First-principles data

formula & space group & system & theory & remark & result \\
\hline
non-crystalline In-Zn oxide of metal composition In:Zn = 2:1 & - & Zn atom (bonded to 4 O and 1 H; to 5 O without the defect; 2.21 Å from the defect) at an O vacancy holding two H (charge +2; as one H on metal and a hydroxyl; the missing O was bonded to 2 In and 2 Zn; nearest metals Zn at 2.2 Å, In at 2.2 Å, Zn at 2.3 Å, In at 2.6 Å and In at 2.9 Å) & HSE06 on r2SCAN geometries & such values missed their lab check; a learned potential made the glass; includes a lasting rearrangement of the glass & QCC C_Q for Zn-67 18.1 MHz \\
monoclinic ZrO2 & P21/c & Ni on Zr's site, net spin 2 μB at charge +2 and 1 μB at charge +1, in a metastable form at charge +1 & r²SCAN & the same atoms are lower as another defect; one charge would lose its carrier to a band; the host also self-traps holes; such energies were too low in their lab check & vertical excitation energy from the VBM to the defect level, initial charge state +2 0.55 eV \\